Crystal	Symmetry	Case	Functional	Remark	Result
NbTaCSi	P4/mmm	-	MS2	-	density of states within about 0.2 eV of the Fermi level 0.503 states/eV per atom; mean Fermi velocity 6.110 10⁵ m/s
Pt₆GeSi₂	P31m	(0001) in-plane biaxial strain of +1.5%	DFT-PBEsol	doubtful: the cell's symmetry or starting geometry may have kept it from a lower structure	density of states within about 0.2 eV of the Fermi level 0.182 states/eV per atom; energy relative to the unstrained cell 2.638 meV/atom; mean in-plane stress, positive in tension 2.319 GPa
Ti5C2N3	R-3m	-3% biaxial strain in the (0001) plane, other dimensions held	DFT (LDA)	-	density of states within about 0.2 eV of the Fermi level 0.291 states/eV per atom; energy relative to the unstrained cell 42.38 meV/atom; mean in-plane stress, positive in tension -26.05 GPa
MgLaHg2	Fm-3m	+2% uniaxial strain along [110]	RPBE	-	density of states within about 0.2 eV of the Fermi level 0.492 states/eV per atom; mean Fermi velocity 7.162 10⁵ m/s
LiInPCl	P6̄m2	-	DFT-PBE	-	density of states within about 0.2 eV of the Fermi level 0.873 states/eV per atom; mean Fermi velocity 2.233 10⁵ m/s
TaRuIrCo	Pmmm	+1.6% strain along the [100] axis, no transverse cell relaxation	WC	-	density of states within about 0.2 eV of the Fermi level 0.890 states/eV per atom; mean Fermi velocity 3.809 10⁵ m/s
HfTa₃C₄	Pm3̄m	lattice fixed to that of Ta₃NbC₄	DFT-PBEsol	-	density of states within about 0.2 eV of the Fermi level 0.272 states/eV per atom
CoNiGeSi	Pmc2₁	-	rev-vdW-DF2	-	density of states within about 0.2 eV of the Fermi level 0.336 states/eV per atom